With r²SCAN, we obtain for a neutral Al_i center in AgAl7 (P4/mmm) (supercell size: 32 atoms) a density of states within about 0.4 eV of the Fermi level of 0.334 states/eV per atom.